First-principles data

calcium scandate (Cmcm) by r2SCAN → effective mass of holes in the c direction 0.77 m₀, hole effective mass along [010] 6.0 m₀, effective mass of holes in the a direction 8.4 m₀
C16H14N6O (P-1) by HSE06 → theoretical band gap E_g 4.81 eV
LiSrNiF6 (lithium strontium nickel fluoride) (P-31c) by r²SCAN+U → band gap pressure coefficient -9.6 meV/GPa, theoretical bandgap volume deformation potential α_V 0.60 eV, theoretical volume deformation potential of the minimum direct band gap 0.64 eV, d ln M/d ln V 0.01, incompressibility K 62.5 GPa
intermetallic HfTiCu4Al2 (P4/mmm) by r2SCAN → imaginary part of the dielectric constant due to interband transitions at 3 eV 11, imaginary part of the dielectric constant due to interband transitions at 5 eV 13
intermetallic ScFe4Zn8 (I4/mmm) by r2SCAN → imaginary part of the dielectric constant due to interband transitions at 3 eV 15, imaginary part of the dielectric constant due to interband transitions at 5 eV 9.7
intermetallic Sr2AgZn4Sn3 (P-4m2) by r2SCAN → unscreened Drude plasma energy 4.29 eV, minimum Drude plasma frequency over polarization directions 2.87 eV, position of the lowest plasmon resonance 11.81 eV, fraction of incident sunlight absorbed by an opaque specimen 45 %, light transmittance τ_v of a 10 nm layer 19 %, width of the hyperbolic frequency range 0.00 eV
titanium nitride fluoride (Pmmn) by r²SCAN+rVV10 → titanium 3d occupation number per atom 2.0, normalized first moment of the occupied Ti 3d projected density of states about the VBM -4.23 eV, nitrogen 2p occupation number per atom 4.1, normalized first moment of the occupied N 2p projected density of states about the VBM -3.31 eV, fluorine 2p occupation number per atom 5.6, normalized first moment of the occupied F 2p projected density of states about the VBM -5.58 eV
Sr2PdZn3Sn4 (P-4m2) by r2SCAN → g(E_F) 0.35 per eV per atom
LaPtSn (P-62m) by r2SCAN → volume-normalised absorption cross-section of a small spherical particle in water over 400–700 nm 13 μm²/μm³, volume-normalised absorption cross-section of a small spherical particle in water over 700–1350 nm 3.5 μm²/μm³
RaSrBiCmO6 (P-1) by r2SCAN → theoretical band gap E_g 1.09 eV
BiSn5Se6 (bismuth tin selenide) (C2/m) by r²SCAN+rVV10 → selenium 4p occupation number per atom 4.5, Se 4p-band center vs. E_F (occupied states) -3.98 eV
Fr2CuCr4O14·2H2O (P-1) by r²SCAN+U → volume per atom 15.1 A^3/atom
Sc2AsSe (R-3m) by r2SCAN → bulk modulus B_0 88 GPa
Ba4Ge2Bi5 (P2/m) by r²SCAN+rVV10 → Ge–Ge nearest-neighbor distance 2.51 Å, NN Ge–Bi separation 2.86 Å, Bi–Bi nearest-neighbor distance 3.15 Å, NN Ba–Bi separation 3.54 Å, NN Ba–Ge separation 3.55 Å
Ca5Pd6Si6 (calcium palladium silicide) (Im-3m) by r2SCAN → Ca 3d contribution to N(E_F) in states per eV per Ca atom 0.25, Pd 4d contribution to N(E_F) in states per eV per Pd atom 0.15, Si 3p contribution to N(E_F) in states per eV per Si atom 0.36
Pt6La2GeB (I4mm) by r2SCAN → magnitude of C_Q(Ge) 14.4 MHz, highest pure quadrupole resonance frequency of germanium 2.40 MHz, principal component of the electric field gradient at the boron site -0.72 ×10²¹ V/m², EFG asymmetry (B) 0.00, magnitude of C_Q(B) 0.703 MHz, highest pure quadrupole resonance frequency of boron 0.352 MHz
intermetallic Ni4Pd5Pt2 (C2/m) by r2SCAN → volume per atom 13.7 A^3/atom
Na3Ca2AmO6 (C2/m) by HSE06 → theoretical smallest direct gap 2.97 eV
NaAgPtF6 (sodium silver platinum fluoride) (P-31c) by r2SCAN → theoretical smallest direct gap including spin–orbit coupling (SOC) 2.17 eV
intermetallic Sc3PtCu2 (P-3m1) by r2SCAN → mean imaginary part of the interband dielectric function from 800 to 2500 nm 28
Cs3RuF7 (cesium ruthenium fluoride) (P4/mbm) by r2SCAN → magnetic moment per atom 0.18 μB per atom
Rb2LiNp2S6 (rubidium lithium neptunium sulfide) (C2/m) by r²SCAN+rVV10 → normalized first moment of the occupied S 3p projected density of states about the VBM -2.07 eV
TiTaNb2C4 (P2/m) by r2SCAN → ρλ product along the least favorable axis 9.49 ×10⁻¹⁶ Ω m²
K3HoBr6 (P21/c) by r²SCAN+rVV10 → m_e* 7.60 m₀
MnPdAs2 (manganese palladium arsenide) (Pmn21) by r2SCAN → arsenic 4p occupation number per atom 3.7, As 4p-band center vs. E_F (occupied states) -3.75 eV
RaMn2F6 (radium manganese fluoride) (P-31m) by r²SCAN+U → manganese 3d occupation number per atom 5.1, normalized first moment of the occupied Mn 3d projected density of states about the VBM -1.89 eV, fluorine 2p occupation number per atom 5.8, normalized first moment of the occupied F 2p projected density of states about the VBM -4.39 eV
Pt7InSi2 (platinum indium silicide) (I4/mmm) by r2SCAN → g(E_F) 0.28 per eV per atom
intermetallic Pd2Pt3Ga (C2/m) by r2SCAN → palladium 4d occupation number per atom 9.3, Pd 4d-band center vs. E_F (occupied states) -2.60 eV, platinum 5d occupation number per atom 9.0, Pt 5d-band center vs. E_F (occupied states) -3.37 eV, gallium 4s occupation number per atom 1.1, Ga 4s-band center vs. E_F (occupied states) -7.73 eV
C22H12MnO8 (P-1) by r²SCAN+rVV10 → effective mass m_n* for electrons 13° away from [1−10] 1.2 m₀, effective mass m_n* for electrons 27° away from [110] 4.3 m₀, m_e* at 2° from the ab-plane normal 16 m₀
HgC12N6H8Br2 (P-1) by r²SCAN+rVV10 → mercury 5d occupation number per atom 9.9, normalized first moment of the occupied Hg 5d projected density of states about the VBM -5.51 eV, carbon 2p occupation number per atom 2.7, normalized first moment of the occupied C 2p projected density of states about the VBM -5.44 eV, nitrogen 2p occupation number per atom 3.3, normalized first moment of the occupied N 2p projected density of states about the VBM -4.66 eV
intermetallic MgTiPd2Ga2 (P-3m1) by r2SCAN → C11 225 GPa, C12 134 GPa, C13 47.9 GPa, C33 122 GPa, C44 28.4 GPa, C14 -9.8 GPa
BaNi3Cu2 (P6/mmm) by r2SCAN → NN Ni–Cu separation 2.47 Å, NN Ba–Cu separation 3.01 Å